Computed values

- RbNbI4Cl2 (P-1): DFT (LDA) computed band gap 0.4 eV
- ScAuGa (P63/mmc), (11-20) surface, 4.4 Å thick film: DFT (PBEsol) computed band gap 0.0 eV
- Sr2Cu3S4O (Imm2): DFT (LDA) computed band gap 0.0 eV
- ordered GaAs0.5Sb0.5 (Pmn21), (010) surface, 16.7 Å thick film: hybrid DFT (HSE06) computed band gap 1.0 eV; vs lab value: bulk GaAs0.5Sb0.5 (alloy, F-43m): band gap = 0.81 eV
- ordered ScTe0.5Se0.5 (R-3m), (11-20) surface, 13.8 Å thick film: HISS computed band gap 0.0 eV
- Ca8Rh (Fm-3m), (111) surface, 19.1 Å film: hybrid DFT (HSE06) computed band gap 0.0 eV
- BaNiSn (P213), (001) surface, 13.7 Å thick film: optB86b-vdW computed band gap 0.0 eV
- Fr3Bi (Fm-3m), (110) surface, 13.3 Å thick film: hybrid DFT (HSE06) (remark: doubtful: the gap is so narrow that the bands may be crossed or inverted) computed band gap 0.1 eV
- VMnFeAl (F-43m), (110) surface, 4.0 Å thick film: PBEsol+DMFT computed band gap 0.0 eV
- MgRh2Ni (I-4m2), (100) surface, 7.5 Å thick film: vdW-DF computed band gap 0.0 eV
- ZnPb3S4 (P-1): SOGGA11-X computed band gap 2.8 eV
- Pt2ZnSi2 (C2/m), (110) surface, 12.4 Å film: hybrid DFT (HSE06) computed band gap 0.0 eV